Calculated properties

compound & space group & system & theory & density of states N(E) averaged over approximately EF ± 0.2 eV [states/eV per atom] \\
\hline
ScPd6Sn2 & P-62m & (10-10) surface, 19.4 Å film & DFT (PBEsol) & 0.346 \\
Sc3S2(0001) slab & R-3c, #167 & d_slab = 11.7 Å & r²SCAN+D3(BJ) & 0.901 \\